compound & case & method & remark & ΔWF upon coating [eV] \\
\hline
bare Ni(111) surface & ordered monolayer of the phosphonic acid C7H9O3P (R-PO(OH)2 → RPO3H* + ½ H2, R = benzyl), 3.21 molecules/nm², 1 per cell & optB88-vdW on rev-vdW-DF2 geometries & this kind of calculation missed its lab check; such changes were mostly too negative; noisy by about 0.05 eV & -1.45 \\